First-principles data

- NiPd3 (P63/mmc): PBEsol largest atomic moment 0.90 μB, magnetisation 0.39 T, size of the spin polarisation at Fermi level 68 %, lead of parallel spins over the best other order 49 meV per magnetic atom